Task: estimate the LDA on r2SCAN+rVV10 geometries result for a free-standing (001) film of 6 cation layers cut from antipolar orthorhombic (Pbca) ZrO2 (indexed on a 10.1 × 5.3 × 5.1 Å cell, bare, doped with 1 La for Zr and 1 interstitial H per 53 Å² cell, dopants in the second cation layer) (remark: not checked against measurements).
Answer: E_sol vs. La2O3 (hexagonal, consumed), H2O (consumed) and ZrO2 (monoclinic, released) -0.730 eV per La and E_vac offset change vs. undoped film (dopant-side face − far face) 0.07 eV